Calculated properties

monoclinic TiTa2NbCo8 (space group #8), hafnium replacing tantalum (next to 12 Co, 3 Ta and 1 Ti), substituted fraction x = 1/6 | PBEsol (remark: doubtful: it relaxed to a cell whose proportions differ from the given one's by over 8%) | ΔE_sub -0.39 eV
monoclinic Rh8Pt3 (space group #12), iron replacing rhodium (site 1 of 4), substituted fraction x = 1/24 | optPBE-vdW (remark: doubtful: it includes the strain energy of another functional's geometry) | ΔE_sub -0.42 eV
rhombohedral La2PoH4 (space group #166), iodine replacing polonium, substituted fraction x = 1/4 | r²SCAN+D4 (remark: doubtful: it includes the strain energy of another functional's geometry) | ΔE_sub 0.05 eV
trigonal TaMo3S7Se (space group #156), arsenic replacing selenium, substituted fraction x = 1/4 | PET-OMAD-S (machine-learned potential) (remark: doubtful: it includes the strain energy of another functional's geometry) | ΔE_sub 1.10 eV
orthorhombic HfV3O8 (space group #47), indium replacing vanadium (site 1 of 3), substituted fraction x = 1/9 | HSE06 (remark: doubtful: it includes the strain energy of another functional's geometry) | ΔE_sub 4.54 eV
orthorhombic Sc3Te4 (space group #65), lanthanum replacing scandium (site 1 of 2), substituted fraction x = 1/12 | LDA (remark: doubtful: it includes the strain energy of another functional's geometry) | ΔE_sub 0.02 eV
monoclinic Hf2ZrSnSe8 (space group #10), sulfur replacing selenium (site 2 of 4), substituted fraction x = 1/16 | optB88-vdW (remark: doubtful: it includes the strain energy of another functional's geometry) | ΔE_sub -0.54 eV
HfZr3NbN5 (space group I4mm), F substituting for N (next to 4 Hf, 1 Nb and 1 Zr), 1 in 25 | r2SCAN (remark: doubtful) | ΔE_sub 0.03 eV
orthorhombic In2AlBP4 (space group #38), zinc replacing aluminum, substituted fraction x = 1/4 | r²SCAN+SOC | ΔE_sub 1.30 eV
α-Cu3V2O8 (space group #2), tin replacing vanadium, substituted fraction x = 1/4 | HSE06 (remark: doubtful: it includes the strain energy of another functional's geometry) | ΔE_sub 6.07 eV
K2CaHfSe4 (space group P2/m), Sb substituting for Ca, 1 in 4 | PBEsol | ΔE_sub 3.90 eV
tetragonal CdAs2 (space group #98), copper replacing cadmium, substituted fraction x = 1/8 | r2SCAN | ΔE_sub 1.25 eV
triclinic Sn2GeSi11 (space group #1), gallium replacing tin (next to 2 Si and 2 Sn), substituted fraction x = 1/4 | r2SCAN (remark: doubtful) | ΔE_sub -0.75 eV
orthorhombic Pd5Al3 (space group #55), lithium replacing aluminum (8-fold site), substituted fraction x = 1/12 | HSE06 | ΔE_sub 0.95 eV
Cd2HgS2Se (space group Cmc21), Al substituting for Hg, 1 in 6 | HSE06 (remark: doubtful: it includes the strain energy of another functional's geometry) | ΔE_sub -0.89 eV
NbS3-I (space group P-1), Zr substituting for Nb (site 1 of 2), 1 in 8 | HSE06+D3(BJ) | ΔE_sub -1.24 eV
cubic In3Se4 (space group #215), sulfur replacing selenium, substituted fraction x = 1/16 | r2SCAN | ΔE_sub -0.05 eV
zinc-blende HgSe (space group #216), phosphorus replacing selenium, substituted fraction x = 1/27 | LDA | ΔE_sub 1.04 eV
monoclinic TaMo3Ge7Si (space group #6), tungsten replacing molybdenum (next to 9 Ge), substituted fraction x = 1/6 | PBEsol | ΔE_sub 0.57 eV
rhombohedral SnS2 (space group #166), germanium replacing tin (site 1 of 2), substituted fraction x = 1/12 | rev-vdW-DF2 | ΔE_sub 0.60 eV
Ti2In (space group I4/mmm), Zr substituting for Ti, 1 in 18 | AM05 (remark: doubtful: it includes the strain energy of another functional's geometry) | ΔE_sub 0.16 eV
tetragonal BaCaCuBiO5 (space group #99), nitrogen replacing oxygen (4-fold site), substituted fraction x = 1/20 | HSE06 (remark: doubtful: it includes the strain energy of another functional's geometry) | ΔE_sub 3.75 eV
monoclinic ordered CdS0.2Te0.8 (space group #8), arsenic replacing tellurium (site 4 of 4), substituted fraction x = 1/12 | r2SCAN | ΔE_sub 1.63 eV
stannite-type Cu2HgSnTe4, germanium replacing mercury, substituted fraction x = 1/4 | rev-vdW-DF2 (remark: doubtful: it includes the strain energy of another functional's geometry) | ΔE_sub 0.61 eV